Q: What does r²SCAN give for Ba$_{3}$CrNp$_{2}$O$_{9}$ [P-3m1]?
A: The in-plane (ab) electron effective mass is 12 m₀ and the effective mass of electrons along the crystallographic c axis is 26 m₀.

Q: What does r²SCAN give for Ca$_{5}$Ag$_{2}$Au$_{2}$ [Cmce]?
A: The D(E$_{F}$) with spin-orbit interaction is 0.53 per eV per atom.

Task: estimate the r²SCAN result for Tl$_{2}$Cu$_{2}$CrSe$_{4}$ [C2/m].
Answer: net magnetization 0.30 μ_B/atom

Q: What does HSE give for FeV4S8 [P63/mmc]?
A: The calculated electronic band gap is 0.82 eV.

Q: What does r2SCAN+rVV10 give for C$_{10}$H$_{18}$CuN$_{4}$O$_{14}$P$_{4}$ [P-1]?
A: The electron occupation of the 2p subshell per nitrogen atom is 3.3, the centroid of the occupied N 2p PDOS (E$_{VBM}$ = 0) is -6.13 eV, the electron occupation of the 1s subshell per hydrogen atom is 0.5, the centroid of the occupied H 1s PDOS (E$_{VBM}$ = 0) is -6.88 eV, the electron occupation of the 3d subshell per copper atom is 9.2 and the centroid of the occupied Cu 3d PDOS (E$_{VBM}$ = 0) is -1.86 eV.

Q: What does r2SCAN+rVV10 give for MnGeON [P4/nmm]?
A: The electric field gradient (EFG) V$_{zz}$ at nitrogen nuclei is -0.06 ×10²¹ V/m², the nitrogen electric field gradient (EFG) asymmetry parameter is 0.00, the magnitude of the N quadrupole coupling constant is 0.029 MHz and the max. NQR freq. (N) is 0.022 MHz.

Q: What does r2SCAN+U shifted to the HSE06 gap give for CsTl2UCl6 (cesium thallium uranium chloride) [R3]?
A: The E$_{onset}$ (direct absorption, α = 1/μm) is 2.94 eV, the calculated optical absorption onset relative to E$_{g}$ is 0.09 eV, the E$_{onset}$ (direct absorption, α = 10/μm) is 3.61 eV, the coefficient of direct absorption for 589 nm light is 0.00 per μm and the ideal PCE at 0.5 μm absorber thickness (direct transitions only) is 5.1 %.

Task: estimate the r²SCAN result for Ni$_{6}$Zn$_{2}$B [Fm-3m].
Answer: ε″ (interband, 0.5 eV) 62, ε″ (interband, 0.75 eV) 77, ε″ (interband, 1 eV) 69, ε″ (interband, 1.25 eV) 45, ε″ (interband, 1.5 eV) 26 and ε″ (interband, 2 eV) 16